{"formula": "NiAl", "sg": "Pm3̄m", "case": "interstitial N atom", "xc": "DFT-r2SCAN", "point-defect relaxation volume from a 216-site supercell calculation [Å³]": 9.0, "nearest defect atom–Ni distance [angstrom]": 1.85, "Q_Bader(N), defect atom [e]": -2.29}
{"formula": "Al₃V", "sg": "I4/mmm", "case": "interstitial C atom, D022 structure", "xc": "DFT-r2SCAN", "point-defect relaxation volume from a 256-site supercell calculation [Å³]": 7.0, "nearest defect atom–V distance [angstrom]": 1.94}
{"formula": "rock-salt TiC", "sg": "Fm3̄m", "case": "Fe-for-Ti substitution", "xc": "DFT-r2SCAN", "remark": "not checked against measurements", "relaxation volume [Å³]": -3.3, "local magnetic moment on the solute atom [μ_B]": 2.3, "defect-induced magnetic moment change ΔM [μ_B]": 2.5, "biaxial strain coefficient of the formation energy, (001) plane, tensile strain positive [meV/%]": 81, "strain derivative of the defect formation energy under uniaxial tension along [100] [meV/%]": 33}
{"formula": "W2C", "sg": "P-31m", "case": "H migration by the interstitial mechanism, at the highest saddle for diffusion in three dimensions, H next to 4 W and 3 C", "xc": "DFT-r2SCAN", "remark": "rough, from a coarse k-mesh", "relaxation volume [Å³]": 2.4}